{"compound": "MoW3S4Te4", "space_group": "Pm", "method": "LDA", "remark": "doubtful: it includes the strain energy of another functional's geometry", "energy of formation [eV per atom]": -0.45}
{"compound": "InGaAl2O6", "space_group": "R3", "method": "PBEsol", "hole mass (harmonic mean over directions) [m_e]": 1.819}
{"compound": "Ge3Sn", "space_group": "C2/m", "method": "PBEsol", "volume [Å³ per atom]": 25.7}
{"compound": "Pd3FeB4", "space_group": "Cm", "method": "MACE-MPA-0 (machine-learned potential)", "energy of formation [eV per atom]": -0.03}
{"compound": "LuGa2AlO6", "space_group": "R3", "method": "r²SCAN0", "theoretical band gap [eV]": 6.52}
{"compound": "Zn2Mg2Se3Te", "space_group": "P3m1", "method": "LDA", "hole mass (harmonic mean over directions) [m_e]": 0.409}
{"compound": "rock-salt KCl", "space_group": "Fm-3m", "lab value": "melting point = 776 °C, or 1049 K (sylvite)", "method": "r2SCAN", "melting point [K]": 926.6}
{"compound": "GaTlMg2", "space_group": "F-43m", "method": "rSCAN", "volume [Å³ per atom]": 22.6}
{"compound": "SrGeCO", "space_group": "P3m1", "method": "RPBE", "density of states within about 0.2 eV of the Fermi level [states/eV per atom]": 0.966, "mean Fermi velocity [10⁵ m/s]": 1.958}
{"compound": "Be3Cd3S5Se", "space_group": "P3m1", "system": "-1% uniaxial strain parallel to [0001]", "method": "HSE06@PBE", "theoretical band gap [eV]": 2.72}
{"compound": "InSbTe3", "system": "sheet, on the lattice of BiSbTe3", "method": "PBE", "work function [eV]": 5.10}
{"compound": "GaScO3", "space_group": "R3c", "method": "PBEsol", "remark": "without LO-TO splitting", "top optical phonon [cm⁻¹]": 642}
{"compound": "ZrTi2PbO6", "space_group": "P4/mmm", "method": "PBEsol", "volume [Å³ per atom]": 11.4}
{"compound": "ZnCrTe2", "space_group": "R-3m", "method": "PBEsol", "remark": "not the ground state", "net moment [μB per atom]": 0.85}
{"compound": "SnSi4Ge5", "space_group": "I-4", "system": "-1% uniaxial strain parallel to [100]", "method": "PET-OMat-S (machine-learned potential)", "volume [Å³ per atom]": 23.1}
{"compound": "ScYN2", "space_group": "C2/m", "method": "PET-MAD-S 1.6+D3(BJ) (machine-learned potential)", "shear modulus (Hill average) [GPa]": 138.2, "Young's modulus (Hill average) [GPa]": 323.6}